Calculated properties

PBE predicts that Zn4Pt4In3Mg (space group Pmm2, no. 25) (remark: doubtful: it includes the strain energy of another functional's geometry) has an energy of mixing ΔE_mix (reference states: MgPtZn and InPtZn, both in space group Imma) of -18.21 meV atom⁻¹.